Calculated properties

Formula	Symmetry	Functional	E_f [eV per atom]
Ba₂TiNbO₆	#225	r2SCAN+rVV10	-3.36
Ag6SiO4(SO4)	I41/amd	r2SCAN+rVV10	-1.10
TiTa₁₇C₉	#160	DFT-r2SCAN	-0.70
Mn3NiSb4	P63/mmc	DFT-r2SCAN	-0.18
Li₂ZnGa₂O₅	#36	DFT-HSE06	-1.98
Cs₃RbSnO₄	#14	DFT-r2SCAN	-1.63
LaRuSn₃	#223	DFT-r2SCAN	-0.56
YC	#12	vdW-DF3-opt2	-0.33